Calculated properties

We ran r²SCAN+rVV10 on La6AsP2Se3 (space group C2/m) and found that its electron occupation of the 5d subshell per lanthanum atom is 2.0, its electron occupation of the 4f subshell per lanthanum atom is 0.2, its barycentre of the filled part of the La 4f band referenced to the Fermi energy is -2.40 eV, its electron occupation of the 4s subshell per arsenic atom is 1.4, its barycentre of the filled part of the As 4s band referenced to the Fermi energy is -10.54 eV and its electron occupation of the 4p subshell per arsenic atom is 3.7.

When RuICl2 (space group Cmcm) is calculated with r²SCAN+rVV10, the modulus of the Ru atomic spin moment with SO coupling is 0.18 Bohr magnetons and the total spin magnetic moment with spin-orbit coupling is 0.31 μB per formula unit.

When Ag(BF4)3 (space group R3c) is calculated with DFT-r2SCAN, the effective mass of electrons is 8.60 mₑ.

We ran r²SCAN+rVV10 on Rb3GdO3 (space group C2/m) and found that its V/N is 23.5 Å³/atom.

When Ag2Au (space group C2/m) is calculated with DFT-r2SCAN, the average interband ε₂ between 800 and 2500 nm is 20.

When Sn-119 Moessbauer spectrometry of YAgSn2 (space group P4/mmm) is calculated with DFT-r2SCAN, the δ_IS (Sn, rel. to CaSnO3 or SnO2) is 2.25 mm/s, the tin quadrupole splitting Δ is -1.79 mm/s, the principal component of the electric field gradient at the tin site is 20.6 ×10²¹ V/m² and the asymmetry parameter of the electric field gradient at Sn is 0.56.

We ran r²SCAN+rVV10 on Pb2Sb2S5 (space group Pnma) and found that its electron occupation of the 6s subshell per lead atom is 1.9, its centre of gravity of the occupied Pb 6s states with respect to the top of the valence band is -6.78 eV, its electron occupation of the 6p subshell per lead atom is 1.5, its electron occupation of the 5s subshell per antimony atom is 1.8, its centre of gravity of the occupied Sb 5s states with respect to the top of the valence band is -8.27 eV and its electron occupation of the 5p subshell per antimony atom is 2.4.

We ran DFT-r2SCAN on Sr11Ca (space group P4/mmm) and found that its V/N is 55.9 Å³/atom.

We ran r²SCAN+rVV10 on C28H34N8O4Se2 (space group P-1) and found that its splitting of the top two valence bands is 0.45 eV.

We ran DFT-r2SCAN on Y3RuPt2InSn2 (space group Amm2) and found that its average QTAIM charge of Y is 1.73 e, its average QTAIM charge of Ru is -1.17 e, its average QTAIM charge of Pt is -1.85 e, its average QTAIM charge of In is -0.06 e and its average QTAIM charge of Sn is -0.13 e.

We ran DFT-r2SCAN on EuCdPb (space group P63mc) and found that its worst-axis ρ_0λ is 176 ×10⁻¹⁶ Ω m² and its spin polarisation of the current is 54 %.

We ran DFT-r2SCAN on Ag2HgNpO6 (space group P-1) and found that its modulus of the Ag atomic spin moment with SO coupling is 0.19 Bohr magnetons.

When NiPTe (space group Pmn21) is calculated with DFT-r2SCAN, the N(E_F) with SOC is 0.54 per eV per atom.

We ran DFT-r2SCAN on CaIrSn3 (space group I4mm) and found that its average QTAIM charge of Ca is 1.45 e, its average QTAIM charge of Ir is -1.47 e and its average QTAIM charge of Sn is 0.01 e.

We ran r²SCAN+rVV10 on Np2Cl8F (space group P-1) and found that its magnetic moment at the Np site is 2.38 Bohr magnetons.

We ran DFT-r2SCAN on Mg2PdCuGa4 (space group Amm2) and found that its R at λ = 450 nm is 64 %, its R at λ = 550 nm is 61 %, its R at λ = 633 nm is 61 % and its R at λ = 650 nm is 62 %.

We ran r²SCAN+rVV10 on CsAgSnBr6 (space group P312) and found that its effective mass of conduction electrons within the a–b plane is 1.8 mₑ and its m_e*[001] is 1.1 mₑ.

We ran r²SCAN+rVV10 on K3SmAc2S6 (space group C2/m) and found that its electron occupation of the 3p subshell per sulfur atom is 4.9 and its centre of gravity of the occupied S 3p states with respect to the top of the valence band is -0.97 eV.

When MoCrGa (space group I4mm) is calculated with DFT-r2SCAN, the magnitude of the Cr quadrupole coupling constant is 6.54 MHz, the highest Cr NQR frequency is 3.27 MHz, the principal component of the electric field gradient at the gallium site is -4.68 ×10²¹ V/m², the asymmetry parameter of the electric field gradient at Ga is 0.00, the magnitude of the Ga quadrupole coupling constant is 19.3 MHz and the highest Ga NQR frequency is 9.67 MHz.

When Si2BP (space group I-42d) is calculated with DFT-HSE06, the calculated smallest direct band-gap energy E_g,dir is 0.95 eV and the calculated band gap including spin-orbit coupling is 0.94 eV.

When MnNi5Zn2 (space group I4/mmm) is calculated with DFT-r2SCAN, the max. atomic-sphere spin moment m_s is 3.56 Bohr magnetons.

We ran DFT-HSE06 on RbPbSb (space group P63mc) and found that its calculated smallest direct band-gap energy E_g,dir is 0.82 eV, its calculated band gap including spin-orbit coupling is 0.27 eV and its calculated SOC-corrected minimum direct gap is 0.30 eV.

When C25H35NO4 (space group P1) is calculated with r²SCAN + spin-orbit coupling, the energy separation of the spin-split valence bands is 0.00 meV and the conduction-band spin splitting is 0.00 meV.

When CaLa2ScBi4 (space group P2/m) is calculated with r²SCAN+rVV10, the interband contribution to ε_2 at 0.5 eV is 16, the interband contribution to ε_2 at 0.75 eV is 22, the interband contribution to ε_2 at 1 eV is 17, the interband contribution to ε_2 at 1.25 eV is 14, the interband contribution to ε_2 at 1.5 eV is 11 and the interband contribution to ε_2 at 2 eV is 7.8.

We ran DFT-r2SCAN on Sr2Au4ZnAl3 (space group P-4m2) (remark: metallic, and in good metals electrons carry most of the heat) and found that its Pugh's ductility index (B/G) is 3.55, its P-wave velocity V_P is 3.57 km s⁻¹, its transverse acoustic velocity is 1.61 km s⁻¹, its Debye sound velocity v_D is 1.82 km s⁻¹, its T_Debye is 196 K and its κ_min is 0.49 W/m·K.

We ran DFT-r2SCAN on YRhInAl4 (space group P4/mmm) and found that its average QTAIM charge of Y is 1.39 e, its average QTAIM charge of Rh is -4.29 e, its average QTAIM charge of In is -0.98 e and its average QTAIM charge of Al is 0.97 e.

We ran r²SCAN + spin-orbit coupling on alpha-PbO2-type GeO2 (space group Pbcn) and found that its energy separation of the spin-split valence bands is 0.00 meV, its spin-splitting parameter α of the valence band is 0.00 eV Å, its conduction-band spin splitting is 0.00 meV and its spin-splitting coefficient α for conduction electrons is 0.00 eV Å.

When MoSCl3 (space group C2/c) is calculated with DFT-HSE06, the calculated bandgap is 2.83 eV.

We ran DFT-HSE06 on CoMnSc2O6 (space group P21/c) and found that its calculated bandgap is 2.79 eV.

When YPtSi2 (space group Immm) is calculated with DFT-r2SCAN, the shear modulus is 77.3 GPa, the Young's modulus E is 196 GPa, the Poisson ratio (ν) is 0.27, the ρ_calc is 7.85 g/cc, the incompressibility K is 139 GPa and the universal elastic anisotropy index is 0.36.

We ran DFT-r2SCAN on HfRhCu2 (space group I4/mmm) and found that its real part of the relative permittivity at 633 nm is 19 and its imaginary permittivity ε″ at 633 nm is 19.

When Y4FeGe8 (space group Pmm2) is calculated with DFT-r2SCAN, the distance between the nearest iron and germanium atoms is 2.32 Å, the Ge–Ge nearest-neighbor distance is 2.55 Å and the distance between the nearest yttrium and germanium atoms is 2.96 Å.